Calculations on Sc2AuIn (space group #123) (at 1 GPa) with PET-OMAD-S (machine-learned potential) yield a lowest optical-branch frequency at the BZ center (negative for an imaginary mode) of 75.61 1/cm. Calculations on YLuPBiO8 (space group #119) with DFT-PBEsol yield a conduction-band effective mass of 0.56 m_0. Calculations on BaCu (space group #166) with DFT-PBEsol yield a phonon-limited basal-plane resistivity at 300 K of 23.23 uOhm cm, an e-ph resistivity at 300 K (I ∥ c) of 32.01 uOhm cm, an electron-phonon coupling constant λ of 0.201 and an electron mean free path at 300 K of 12.40 nm. Calculations on β-MoNi4 with DFT-PBEsol (remark: doubtful) yield an in-plane Drude plasma frequency of 2.975 eV. Calculations on SbO2At (space group #63) (+1% biaxial strain in the (001) plane) with rVV10 (remark: without LO-TO splitting) yield a highest phonon wavenumber at q = 0 (without LO–TO splitting) of 614 1/cm. With DFT (r2SCAN), we obtain for Mg2SSe (space group P-4m2) (+1.5% biaxial strain in the (100) plane) (remark: without LO-TO splitting) a highest phonon wavenumber at q = 0 (without LO–TO splitting) of 331 1/cm. Calculations on NiSnSeS2 (space group C2/m) with DFT (LDA) yield a conduction-band effective mass of 0.35 m_0. With PET-MAD-S 1.6 (machine-learned potential), we obtain for GaAl3Sb4 (space group Amm2) a mean phonon thermal conductivity κ_ph at a temperature of 300 K of 34.68 W m⁻¹ K⁻¹ and a mean κ_lat of the monoisotopic crystal at T = 300 K of 35.33 W m⁻¹ K⁻¹. Calculations on RhPt2Zn (space group #65) with DFT-PBEsol yield a lowest optical-branch frequency at the BZ center (negative for an imaginary mode) of 68.02 1/cm. With hybrid DFT (HSE06), we obtain for MgYPt2 (space group Fm-3m) an E_f of -1.12 eV atom⁻¹. With hybrid DFT (HSE06), we obtain for CaZn3Au4 (space group P4/mmm) an E_f of -0.33 eV atom⁻¹. With DFT (r2SCAN), we obtain for RbNbO3 (space group #99) a theoretical density of 4.637 g/cm3, a ⟨d_NN⟩ of 2.083 angstrom and a mean nearest-neighbour (NN) distance of rubidium for a coordination number of 12 of 3.213 angstrom. With OFR2, we obtain for ScTiRh (space group #189) an E_f of -0.61 eV atom⁻¹. With MS0, we obtain for zinc-blende SiGe (space group F-43m) (+0.5% uniaxial strain along [110]) a cell volume per atom of 21.3 Å^3/atom. With hybrid DFT (HSE06), we obtain for Pb2SiO4 (space group #139) a calculated band gap E_g of 2.11 eV. With DFT (r2SCAN), we obtain for Hf2Pt2TlSb (space group I-42d) a theoretical density of 13.79 g/cm3, a ⟨d_NN⟩ of 2.740 angstrom, an a-axis lattice constant of 6.363 angstrom, a cell length c of 12.76 angstrom and a ⟨d_NN⟩ (Tl site, 4-fold coordination) of 2.808 angstrom. Calculations on LiLaS2 (space group #164) with DFT (r2SCAN) yield a cell volume per atom of 23.9 Å^3/atom. With optB88-vdW, we obtain for RuRh (space group #51) a cell volume per atom of 13.9 Å^3/atom. With DFT (LDA), we obtain for Ag2ZnGeS4 (space group I-42m) a cell volume per atom of 20.3 Å^3/atom. Calculations on paramontroseite VO2 (space group Pnma) (+1.8% shear strain between [001] and [100]) with hybrid DFT (HSE06) yield a maximum site-projected spin moment of 0.890 μ_B, an E(ε) − E(0) of 0.512 meV per atom and a shear stress component of 0.833 GPa. Calculations on Sn3Si2 (space group R3m) with DFT-PBEsol yield an E_f of 0.13 eV atom⁻¹. With DD-r2SCANH, we obtain for B3P2Sb (space group #44) a calculated band gap E_g of 1.17 eV. With HISS, we obtain for Bi2SiO5 (space group #36) (-0.5% biaxial strain in the (100) plane) a calculated band gap E_g of 4.68 eV. Calculations on Si2Ge3C (space group #8) with GAM yield a cell volume per atom of 18.1 Å^3/atom.